Task: estimate the r2SCAN result for PdRh2TiTe6 [P-31c].
Answer: mass density 7.64 g/cm³, energy relative to the most stable decomposition products 50 meV/atom, E_coh per atom 3.84 eV/atom and electronic DOS g(E_F) 0.51 per eV per atom

Q: What does PBE give for Tl3PO4 [P63]?
A: The mass density is 6.51 g/cm³, the energy relative to the most stable decomposition products is -179 meV/atom and the E_coh per atom is 4.28 eV/atom.